Calculated properties

We ran r2SCAN on r2SCAN+rVV10 geometries on a C atom (in C5H5; bonded to H and 2 C, and to Pt of the surface; one of 3 alike) of the adsorbed product of the step RuCp2 → Ru(C5H5)* + C5H5* on Pt(111) slab with a p(2×2) array of O adatoms in threefold fcc positions (¼ monolayer) (0.94 nm⁻² coverage) (remark: the program warned about the relaxation's electronic state; the product may have lower forms) and found that its net Bader charge of the carbon atom in the ground state is -0.06 e, its C Bader charge (core-hole state, incl. hole charge) is -1.02 e, its adsorbate Bader electron gain in the core-hole state (overstates charge transfer) is 0.96 and its peak-to-peak variation of the initial-state carbon 1s shift among like atoms is 0.17 eV.
When a C atom (bonded to 3 H and Ga; one of 3 alike) of intact adsorbed GaMe3 on hydroxylated anatase TiO2(001), with 4.7 terminal OH per nm² (coverage 0.78 per nm²) is calculated with r2SCAN on r2SCAN+rVV10 geometries (remark: the real surface's full reconstruction is left out), the net Bader charge of the carbon atom in the ground state is -0.45 e, the C Bader charge (core-hole state, incl. hole charge) is -1.19 e, the adsorbate Bader electron gain in the core-hole state (overstates charge transfer) is 0.09 and the peak-to-peak variation of the initial-state carbon 1s shift among like atoms is 0.09 eV.
We ran r2SCAN on r2SCAN+rVV10 geometries on a C atom (bonded to 2 H and 2 C) of intact adsorbed EtCOOH on bare Co(0001) (coverage 1.19 per nm²) (remark: the hole is probably overscreened in this small cell; a charge-transfer final state, so the main line may lie higher) and found that its C Bader charge (core-hole state, incl. hole charge) is -1.06 e and its adsorbate Bader electron gain in the core-hole state (overstates charge transfer) is 0.61.
We ran r2SCAN on r2SCAN+rVV10 geometries on a C atom (bonded to 3 H and N; one of 8 alike) of intact adsorbed Hf(NMe2)4 on bixbyite In2O3 exposing an adsorbate-free (111) plane (0.56 nm⁻² coverage) and found that its net Bader charge of the carbon atom in the ground state is 0.32 e, its C Bader charge (core-hole state, incl. hole charge) is -0.78 e, its adsorbate Bader electron gain in the core-hole state (overstates charge transfer) is 0.14 and its peak-to-peak variation of the initial-state carbon 1s shift among like atoms is 1.03 eV.
We ran r2SCAN on r2SCAN+rVV10 geometries on a C atom (bonded to 3 H and O) of intact adsorbed MeOH on hydroxylated (0001) slab of hexagonal La2O3 (OH coverage: 10.0 nm⁻²) (0.83 nm⁻² coverage) (remark: one of several forms of this termination; the surface is metastable, as it has a lower form; a bond of the surface opens) and found that its net Bader charge of the carbon atom in the ground state is 0.45 e.
When a C atom (bonded to 2 C and 2 Co) of intact adsorbed dicobalt hexacarbonyl tert-butylacetylene on hydroxylated m-ZrO2(-111) at a bridging OH coverage of 4.5 nm⁻² (0.75 nm⁻² coverage) is calculated with r2SCAN on r2SCAN+rVV10 geometries (remark: at best metastable, as a reacted form is lower), the net Bader charge of the carbon atom in the ground state is -0.35 e.
When a C atom (in C4F3; bonded to 2 C, and to N of the surface) of reacted hexafluorobutadiene (split into 3 × F (on Al) and C4F3 (on Al and N)) on pristine AlN(10-10) (1.08 nm⁻² coverage) is calculated with r2SCAN on r2SCAN+rVV10 geometries (remark: other products may be lower), the net Bader charge of the carbon atom in the ground state is 0.74 e.
When a C atom (in C2H6In; bonded to 3 H and In; one of 2 alike) of reacted InMe3 (split into C2H7InO (with OH from the slab, with no bond to the surface) and CH3 (on Si)) on Si(111), with one OH on each top Si atom (coverage 0.87 per nm²) is calculated with r2SCAN on r2SCAN+rVV10 geometries (remark: an idealized termination; other products may be lower), the net Bader charge of the carbon atom in the ground state is -0.35 e, the C Bader charge (core-hole state, incl. hole charge) is -1.20 e, the adsorbate Bader electron gain in the core-hole state (overstates charge transfer) is 0.15 and the peak-to-peak variation of the initial-state carbon 1s shift among like atoms is 0.09 eV.
When an added C atom (bonded to 1 N at 1.39 Å and 4 Ti at 2.15 to 2.25 Å; in the electrode's outer plane) at C on O's site (in the electrode's outer plane) in a stack of amorphous Ta2O5 between TiN(001) electrodes with 5.2 more O per nm² is calculated with r²SCAN (remark: one small model of the interface; includes a wider rearrangement of the stack; atoms move off their sites), the ground-state net Bader charge on the carbon atom is -0.84 e.
When a C atom (bonded to 3 H and O; one of 4 alike) of intact adsorbed Hf(OMe)4 on amorphous SiO2 surface with F at an areal density of 4.1 atoms/nm² (0.69 nm⁻² coverage) is calculated with r2SCAN on r2SCAN+rVV10 geometries (remark: one small patch, and a learned potential made the glass; the surface is metastable, as it has a lower form; at best metastable, as a reacted form is lower), the net Bader charge of the carbon atom in the ground state is 0.52 e, the C Bader charge (core-hole state, incl. hole charge) is -0.52 e, the adsorbate Bader electron gain in the core-hole state (overstates charge transfer) is 0.06 and the peak-to-peak variation of the initial-state carbon 1s shift among like atoms is 0.41 eV.
When a C atom (bonded to 3 H and O; C-O 1.43 Å; one of 3 alike) of intact adsorbed Ti(OMe)4 on hydroxyl-covered monoclinic HfO2(-111) with OH densities of 2.3 nm⁻² (terminal) and 2.3 nm⁻² (bridging) (0.76 nm⁻² coverage) is calculated with r2SCAN on r2SCAN+rVV10 geometries (remark: a bond of the surface opens), the net Bader charge of the carbon atom in the ground state is 0.45 e, the C Bader charge (core-hole state, incl. hole charge) is -0.59 e, the adsorbate Bader electron gain in the core-hole state (overstates charge transfer) is 0.16 and the peak-to-peak variation of the initial-state carbon 1s shift among like atoms is 0.43 eV.
We ran r2SCAN on r2SCAN+rVV10 geometries on a C atom (bonded to H, 2 C and Co, and to Rh of the surface) of intact adsorbed CoCp2 on pristine rhodium (111) substrate (1.01 nm⁻² coverage) (remark: partly dissociated, with a bond stretched by over 18%; includes a rearrangement of the slab) and found that its net Bader charge of the carbon atom in the ground state is -0.11 e, its C Bader charge (core-hole state, incl. hole charge) is -1.06 e and its adsorbate Bader electron gain in the core-hole state (overstates charge transfer) is 0.95.
When a C atom (in C4H10N; bonded to N and 3 C) of the adsorbed product of the step SiH2(NHtBu)2 → SiH2(NHtBu)* + NHtBu* on pristine TiN(100) (0.86 nm⁻² coverage) is calculated with r2SCAN on r2SCAN+rVV10 geometries (remark: the program warned about the relaxation's electronic state; the product may have lower forms; the hole is probably overscreened in this small cell), the C Bader charge (core-hole state, incl. hole charge) is -0.64 e and the adsorbate Bader electron gain in the core-hole state (overstates charge transfer) is 0.49.
When a C atom (bonded to 3 H and N; one of 9 alike) of intact adsorbed Ta(NMe2)5 on pristine tungsten (110) substrate (0.88 nm⁻² coverage) is calculated with r2SCAN on r2SCAN+rVV10 geometries (remark: partly dissociated, with a bond stretched by over 18%; at best metastable, as a reacted form is lower), the net Bader charge of the carbon atom in the ground state is 0.25 e, the C Bader charge (core-hole state, incl. hole charge) is -0.82 e, the adsorbate Bader electron gain in the core-hole state (overstates charge transfer) is 0.63 and the peak-to-peak variation of the initial-state carbon 1s shift among like atoms is 0.58 eV.
We ran r2SCAN on r2SCAN+rVV10 geometries on a C atom (in C12H33N4Zr; bonded to 2 H, N and C; C-N 1.45 Å, C-C 1.52 Å; one of 3 alike) of reacted Zr(NEtMe)4 (turned into C12H33N4Zr (with H from the slab, on O)) on β-Si3N4(0001) with 6.0 OH and 6.0 NH per nm² (coverage 0.67 per nm²) (remark: the surface is metastable, as it has a lower form; other products may be lower) and found that its net Bader charge of the carbon atom in the ground state is 0.46 e, its C Bader charge (core-hole state, incl. hole charge) is -0.72 e, its adsorbate Bader electron gain in the core-hole state (overstates charge transfer) is 0.07 and its peak-to-peak variation of the initial-state carbon 1s shift among like atoms is 0.19 eV.
We ran r2SCAN on r2SCAN+rVV10 geometries on a C atom (in C7H19N2Sn; bonded to 3 H and N; one of 4 alike) of the adsorbed product of the step O-H* + Sn(iPr)(NMe2)3 → O-Sn(iPr)(NMe2)2* + HNMe2 on hydroxylated wurtzite ZnO(0001), with 5.6 bridging OH per nm² (coverage 0.92 per nm²) (remark: the slab has an unscreened polarization field; the product may have lower forms) and found that its net Bader charge of the carbon atom in the ground state is 0.31 e, its C Bader charge (core-hole state, incl. hole charge) is -0.80 e, its adsorbate Bader electron gain in the core-hole state (overstates charge transfer) is 0.16 and its peak-to-peak variation of the initial-state carbon 1s shift among like atoms is 0.46 eV.